DFT results

Crystal  Space group  Case  Method  Remark  Substitution energy [eV]
V₄CP₂N  P3̄m1  S_N, 1 of 4 replaced  optB88-vdW  doubtful: it includes the strain energy of another functional's geometry  1.5
CsRbBr2F2  I4mm  K substituting for Rb, 1 in 5  HSE06  -  0.0